First-principles data

Task: estimate the DFT (PBE) result for Li2Cr3TeO8 in R-3m.
Answer: calculated E_g 0.29 eV